Simulation summary

We ran LC-ωPBE-D3(BJ)/SMD//B3LYP-D4 on the Ta–O bond-breaking reaction of the Ta2O5 model cluster TaO(OH)2-OTaO(OH)2 with HO2⁻ (O–O bond retained) in water (pathway with the entering group first bound to the metal, at 1 M etchant with 3 more explicit waters) (remark: this method missed its lab check; includes the metal's uptake of water; the metal may hold too few waters; forms with a further bridge, which can be much lower, were left out) and found that its ΔG(TS4) vs. separated reactants (2 H transfers, 25 °C) is -108.0 kJ mol⁻¹, its G(INT4) − G(separated reactants), bond intact, new non-aqua group on the metal, 25 °C is -156.3 kJ mol⁻¹ and its relative free energy of the product complex (PC) at 25 °C, with the sum of the isolated reactants set to zero is -127.3 kJ mol⁻¹.

We ran HSE06 on oxygen-site carbon (C_O) in hexagonal lanthanum(III) oxide (charge 0, spin 1, on the O site with 6 La at a mean 2.73 Å, about C2h symmetry, nucleus: La with 6 O at 2.34 to 2.74 Å and 1 C at 2.80 Å, 2.8 Å from the atom with the most spin, mean of 2 alike) (remark: the isotropic part lacks core polarization) and found that its eigenvalue of the ¹³⁹La hyperfine interaction tensor with the smallest absolute value is 2.80 MHz, its ¹³⁹La A-tensor principal component (intermediate in magnitude) is 4.74 MHz and its largest-magnitude principal value of the ¹³⁹La hyperfine tensor is 25.9 MHz.

We ran ωB97M-V//ωB97X-D3(BJ) on the gas-phase oxidative addition RhCl3 + HF → RhHCl3F and found that its κ_Eckart at 100 °C for the highest TS on the triplet path is 1.6, its κ_Eckart at 200 °C for the highest TS on the triplet path is 1.4, its κ_Eckart at 300 °C for the highest TS on the triplet path is 1.2 and its κ_Eckart at 400 °C for the highest TS on the triplet path is 1.2.

We ran r2SCAN+rVV10 on perovskite-type BaTiO3 in which lanthanum replaces 1 of the barium atoms and aluminum replaces 1 of the titanium atoms in 8 formula units (single SQS, zero stress, space group R3m, pseudocubic axes a ≤ b ≤ c) (remark: not checked against measurements; the cell is polar, so this may be a frozen ferroelectric's response; includes local shifts around the defects) and found that its P_ionic from formal oxidation states is 14.2 μC/cm2.

When the ligand redistribution ScH2Cl(g) + SiH4(g) → ScH3(g) + SiH3Cl(g) is calculated with ωB97M-V//ωB97X-D3(BJ) (remark: not checked against measurements), the enthalpy change from reactants to products at 298 K is 141.0 kJ mol⁻¹, the reaction Gibbs energy ΔrG at 100 °C and 1 bar is 141.4 kJ mol⁻¹, the reaction Gibbs energy ΔrG at 200 °C and 1 bar is 141.4 kJ mol⁻¹, the reaction Gibbs energy ΔrG at 300 °C and 1 bar is 141.4 kJ mol⁻¹ and the reaction Gibbs energy ΔrG at 400 °C and 1 bar is 141.3 kJ mol⁻¹.

When an O atom (neighbours Ga at 1.82 Å (which has 4 O), Zn at 1.98 Å (5 O), In at 2.08 Å (5 O)) in amorphous InGaZnO4 with a low mass density of 5.24 g cm⁻³ (melt-quench model no. 7, without defects, 1 eV smearing, energy calibration from the experimental ZnO peak position) is calculated with LAK with a full core hole on r2SCAN geometries (remark: not checked against measurements; a learned potential made the glass), the peak absorption cross section at the oxygen K edge (1st peak out of 3) is 0.80 Mb, the O K-edge absorption cross section at the 2nd of 3 peaks is 0.82 Mb and the maximum cross-section of the 3rd of 3 peaks in the O K-edge absorption spectrum is 0.53 Mb.

We ran r2SCAN with semicore states on a Zn atom (bonded to 4 O at 1.89 to 2.25 Å) in a-GaZnO (Ga:Zn = 2:1) (defect-free quenched configuration #7) (remark: such values missed their lab check; a learned potential made the glass) and found that its ⁶⁷Zn quadrupolar coupling constant C_Q is 43.3 MHz.

We ran PBEsol on rescaled r2SCAN geometries on a free-standing 1.75 nm thick (100) film of CoSi in P213 (32 atomic layers, both faces Co/Si-terminated and cut 0.87 Å above the next Co/Si layer, with 5.2 H atoms/nm² adsorbed in an ordered layer on the top face, 300 K, current along the less conductive in-plane <100> axis) (remark: not checked against measurements; functionals differ widely on its moments) and found that its G_ball/W (ΔEF = -0.2 eV) is 5.43 G₀/nm, its G_ball/W (ΔEF = -0.1 eV) is 4.03 G₀/nm, its G_ball/W (ΔEF = +0.1 eV) is 4.07 G₀/nm and its G_ball/W (ΔEF = +0.2 eV) is 3.79 G₀/nm.

When the complex formed by carbon-site sulfur and a carbon vacancy defect (S_C–Vac_C) in 4H-carborundum (hh configuration (hexagonal C site + hexagonal C site), total magnetic moment 1 μB for q = +1 and 0 μB for q = 0) is calculated with DD-r2SCAN, the ε(0/+1) − Ev is 1.81 eV and the Ec − ε(0/+1) is 1.69 eV.

When an iron interstitial (Fe_i) in B4 zinc monoxide (defect conc. 1E20/cm3, q = +2, 4 unpaired e⁻, excl. free-carrier scattering) is calculated with r2SCAN + T-matrix and Boltzmann transport (remark: this method missed its lab check on dopants that give free carriers; the defect's scattering is probably a little low; leaves out scattering by the defect's spin or reorientation), the average rate of phonon scattering by defects at 1.5 THz from bond-stiffness changes alone is 11 ns⁻¹, the average rate of phonon scattering by defects at 2 THz from bond-stiffness changes alone is 62 ns⁻¹, the average rate of phonon scattering by defects at 3 THz from bond-stiffness changes alone is 93 ns⁻¹ and the average rate of phonon scattering by defects at 4 THz from bond-stiffness changes alone is 99 ns⁻¹.

We ran r2SCAN on antipolar orthorhombic Pbca HfO2 with cation fractions of 6.25% silicon and 6.25% tin (cell and ions relaxed to zero stress, single Hf28Si2Sn2O64 SQS cell) (remark: not checked against measurements) and found that its pseudocubic short-axis length is 4.983 angstrom, its median of the three pseudocubic lattice parameters is 5.063 angstrom and its longest pseudocubic lattice parameter is 5.192 angstrom.

When gaseous Rh(SiHCl2)(PF3)2 is calculated with ωB97X-D3(BJ), the total dipole moment is 1.03 D.